compound & space group & theory & result \\
\hline
BaCoRuO6 & P312 & r2SCAN+U and HSE06 & maximum thickness-shear electromechanical coupling coefficient k² 1.3 %; maximum clamped-film piezoelectric constant e31,f 0.43 C m⁻²; energy harvesting figure of merit in the optimum orientation 1.3 GPa \\
CaB6O10 & P2_1/c & r2SCAN meta-GGA & centroid of the Ca-projected phonon DOS 208 cm⁻¹; centroid of the B-projected phonon DOS 903 cm⁻¹; centroid of the O-projected phonon DOS 584 cm⁻¹ \\